Calculated properties

With PBE, we obtain for W2AlB4 (Immm) a cell volume per atom of 9.6 A^3/atom. Calculations on sodium chlorate (R3m) with HSE06 yield a theoretical minimum direct energy gap of 6.54 eV.